Simulation summary

With r2SCAN+rVV10, we obtain for HNMe2 adsorbed on GaN(10-10), with one F on each top Ga and one H on each top N (not dissociated, surface concentration 1.01E14 cm-2) a N-H(surf)···N hydrogen bond length (shortest, H···N) of 1.62 Å and a largest Δd(C-N) on adsorption of 0.012 Å.

With r2SCAN+rVV10, we obtain for F<sub>2</sub> adsorbed on hydroxylated wurtzite ZnO(10-10), with 3.0 terminal OH, 3.0 bridging OH and 3.0 H<sub>2</sub>O per nm² (not dissociated, surface concentration 0.75E14 cm-2) (remark: at best metastable, as a reacted form is lower in r2SCAN+rVV10) a shortest H-bond distance r(H···F), surface O-H donor of 2.15 Å and a largest change in F–F bond distance upon adsorption of 0.098 Å.